DFT results

At the PBE+D3(BJ) level, NiOsCl6 (space group C2) shows a mean distance from the Os site to its 6 nearest neighbours of 2.336 Å.